{"formula": "ZrRuI6", "sg": "P31m", "xc": "DFT-HSE06", "calculated maximum bandgap in the neighbourhood of the Fermi energy [eV]": 2.449, "calculated occupied-unoccupied gap [eV]": 2.449}
{"formula": "β-moly disilicide", "sg": "P6₂22, No. 180", "case": "Mg_Si, 1-in-18 replacement", "xc": "DFT-PBEsol", "calculated occupied-unoccupied gap [eV]": 0.000}
{"formula": "Ca2MgCoRh", "sg": "C2/c", "xc": "MACE-MPA-0 (machine-learned potential)", "B_0 [GPa]": 45}
{"formula": "HP2-SiS2", "sg": "P21/c", "case": "Co substituting for Si (site 3 of 3), 1 in 12", "xc": "DFT-PBEsol", "total magnetization of the cell [μB]": 1, "maximum local spin moment [μB]": 0.673}
{"formula": "In5AlAs2Sb4", "sg": "Pm", "case": "Pb substituting for In (site 1 of 5), 1 in 10", "xc": "r²SCAN+rVV10", "substitution energy E_sub [eV]": 1.13}
{"formula": "lanthanum cobalt germanide (LaCoGe₃)", "sg": "I4mm, No. 107", "case": "(100) surface plane, t_film = 6.5 Å", "xc": "HSE03", "remark": "doubtful: it includes the strain energy of another functional's geometry", "γ_surf [J m-2]": 1.10}
{"formula": "yttrium hafnium phosphide (Y₂HfP₃)", "sg": "I4/mmm, No. 139", "case": "(110) surface plane, t_film = 13.6 Å", "xc": "r²SCAN+SOC", "mean density of states in a window of roughly ±0.2 eV centred on E_F [states/eV per atom]": 0.259}
{"formula": "Sc₄TiMnNi₆ intermetallic", "sg": "P3̄m1, No. 164", "xc": "DFT-PBEsol", "alloy formation enthalpy from the P63/mmc parent compounds Sc₂MnNi₃ and Sc₂TiNi₃ [meV per atom]": 6.148}
{"formula": "Mo4MgAl19", "sg": "P1", "case": "close pair", "xc": "r²SCAN+SOC", "remark": "doubtful: it includes the strain energy of another functional's geometry", "defect–defect interaction energy (negative if attractive) [eV]": 0.215}
{"formula": "MgPtAl₅ intermetallic", "sg": "P4/mmm, No. 123", "case": "Pb_Al (11-fold site), 1-in-20 replacement", "xc": "DFT-r2SCAN", "mean density of states in a window of roughly ±0.4 eV centred on E_F [states/eV per atom]": 0.308}
{"formula": "VTaCSe₂", "case": "Br_Se (next to 3 Ta) in a sheet, dopant: Br, 12.5%", "xc": "GAM", "remark": "doubtful", "work function [eV]": 4.21}
{"formula": "Sb₂AsS₂", "sg": "C2/m, No. 12", "case": "Al_S (3-fold site), dopant: Al, 12.5%", "xc": "rVV10", "a-axis length [Å]": 11.96, "b [Å]": 4.073, "unit cell dimension c [Å]": 13.00, "average bond length at the dopant site (3 nearest neighbors) [Å]": 2.819, "relative change in volume per atom [%]": 2.770}
{"formula": "Ga₃Al₂N₂P₃", "sg": "Cm, No. 8", "xc": "DFT-r2SCAN", "a-axis length [Å]": 11.95, "b [Å]": 3.561, "unit cell dimension c [Å]": 8.742}
{"formula": "MgPt₂Ni intermetallic", "sg": "P4/mmm, No. 123", "case": "V_Mg×, 32-atom supercell, referenced to the pure elements", "xc": "DFT-r2SCAN", "formation energy E_f [eV]": 2.93}
{"formula": "Zr₂Mo₃Ir intermetallic", "sg": "P6₃/mmc, No. 194", "xc": "PET-OMAD-S (machine-learned potential)", "polycrystalline shear modulus in the Voigt-Reuss-Hill approximation [GPa]": 61.95, "aggregate Young's modulus Y (VRH) [GPa]": 168.0, "C11 [GPa]": 282.0, "C12 [GPa]": 155.7, "C13 [GPa]": 140.9, "C33 [GPa]": 314.5}
{"formula": "MgNi4O8", "sg": "R-3m", "case": "Co substituting for Ni (site 2 of 2), 1 in 8", "xc": "DFT-PBEsol", "remark": "doubtful: the moment doesn't fit the electron count, so bands are partly filled on this k-mesh", "total magnetization of the cell [μB]": 2.668, "maximum local spin moment [μB]": 1.518}